Task: estimate the DFT-PBEsol result for S diffusion along the Ru(0001)/Ti-terminated TiN(111) coincidence interface (16:13 surface unit cells, twist angle 13.9°, in-plane strain in TiN of 0.3% and 0.3%) (remark: the same calculation in r2SCAN missed its lab check; an idealized interface).
Answer: relative stability of substitutional S (energy above the lowest-energy S state there) 0.00 eV, relative energy of the substitutional S–vacancy pair on Ru sites, referenced to the most stable S state there 1.05 eV and energy of interstitial or interstitialcy S above the most favourable S configuration there 1.18 eV